We ran r²SCAN ΔSCF on r²SCAN+rVV10 geometries on a Hf atom (bonded to 3 N and 5 C, and to F of the surface) of intact adsorbed HfCp(NMe2)3 on monoclinic HfO₂ (1̄11) surface after fluorination (18.3 × 10¹⁴ F atoms/cm²) (at a coverage of 0.76/nm²) (remark: not checked against measurements; the surface is metastable, as it has a lower form; a bond of the surface opens; less sure for a transition metal in a compound) and found that its core-level Hf 4f7/2 binding-energy shift (relative to Hf bonded to 3 N and 5 C in gaseous HfCp(NMe2)3) is 2.10 eV, its initial-state part of the Hf 4f7/2 shift (relative to Hf bonded to 3 N and 5 C in gaseous HfCp(NMe2)3) is 2.87 eV and its final-state (screening) part of the Hf 4f7/2 shift (relative to Hf bonded to 3 N and 5 C in gaseous HfCp(NMe2)3) is -0.77 eV.
We ran DD-RSH-CAM on W at an interstitial site in Zn₄SeS₃ [P4̄3m] (chemically ordered alloy) (remark: a lower state may be missing; spin-orbit coupling matters here, and is left out; less sure for a partly filled d or f shell; this method missed its lab check) and found that its transition level above valence band (+3/+2) is 1.44 eV, its transition level below conduction band (+3/+2) is 2.27 eV, its transition level above valence band (+2/+1) is 2.25 eV, its transition level below conduction band (+2/+1) is 1.46 eV, its transition level above valence band (+1/-1) is 3.28 eV and its transition level below conduction band (+1/-1) is 0.43 eV.
When a Si atom (bonded to 3 O at 1.61 to 1.67 Å and 1 Si at 2.37 Å; 1.1 Å from the defect's centre; 2.1 Å into the amorphous SiO2 from the interface) at an O vacancy (charge -2; 2.0 Å into the amorphous SiO2 from the interface) in a stack of 4H-SiC(112̄0)/SiO₂ interface structure is calculated with r²SCAN ΔSCF on HSE06 geometries (remark: atoms' shifts narrowly missed their lab check; one small model of the interface; its carriers may lie in a trap of the stack's own; the defect has rebonded away from its first site; the frozen core made Si's shifts 12% too large in test molecules; includes this model's interface dipole; not converged with the cell's size), the core-level Si 2p binding-energy shift (relative to the mean line inside the 4H-SiC without the defect) is -0.68 eV.
When a substitutional Pt dopant in C (carbon) [Fd3̄m] (charge -1, spin 3/2, about Td symmetry, nucleus: C with 4 C at 1.52 to 1.55 Å, 3.94 Å from the atom with the most spin, mean of 12 alike) is calculated with r²SCAN on HSE06 geometries, the net spin on the atom (in its Voronoi cell) is 0.031 electrons.
We ran DD-PBE0 on HSE06 geometries on Sr on Hf's site next to a vacancy of O in HfZrO4 [Pc] (polar orthorhombic phase, Hf and Zr in alternate (001) planes, charge -1, spin 1/2, on the O site with 2 Hf and 1 Zr at a mean 2.11 Å, about C1 symmetry, nucleus: Sr with 7 O at 2.33 to 2.89 Å, part of the defect, 3.67 Å from the atom with the most spin) (remark: the isotropic part lacks core polarization) and found that its isotropic ⁸⁷Sr hyperfine coupling a is -58.6 MHz and its axial ⁸⁷Sr hyperfine coupling b (A∥ = a + 2b) is -6.56 MHz.
When the reaction SiH₄* → SiH₃* + H* on Si-terminated tetragonal MoSi₂(112) precovered with 4.0 PF₃ per nm² (in-plane cell area 1.24 nm²) is calculated with harmonic transition-state theory on rev-vdW-DF2 (remark: this method missed its lab check on clean surfaces' barriers; the layer has a lower arrangement that the search missed; the surface itself rearranges; counts from the reactant's rearranged layer; the top may be too high, as its layer is in a higher form than the reactant's; the search may have missed a lower arrangement of the layer), the log10 of the reaction probability per collision from the gas (300 °C, if the layer doesn't block it) is -6.8.
We ran HSE06-D3(BJ)//r²SCAN+rVV10 on the etch step (*O)Si(OH)3 + H2O(g) → *OH + Si(OH)4(g) (H2O breaking the last Si-O back bond; once the site has reacted with 2 H2O) on amorphous Si₂N₂O surface bearing 1.7 NH₂ groups, 3.4 OH groups and 3.4 NH groups per square nanometer (reacting Si initially has O nearest neighbors at 1.62, 1.62, 1.63 and 1.63 Å and loses its bond to the one at 1.62 Å, 1.18 nm² cell) (remark: not checked against measurements; one patch of a glass that a learned potential made; one site of one small amorphous model; the surface is metastable, as it has a lower form) and found that its adsorption energy before reaction (negative if bound) is -0.54 eV.
We ran DFT (r2SCAN) on HfO₂:(Sr,Mo) in the polar Pca2₁ phase, on 6.25% and 6.25% of cation sites respectively (stress-free, one Hf₂₈Sr₂Mo₂O₆₄ SQS, monodomain, 1 = long axis, 3 = polarization direction with fluorite as the nonpolar reference) (remark: not checked against measurements) and found that its piezoelectric constant d33,f of a clamped film (along c) is -5.36 pm/V.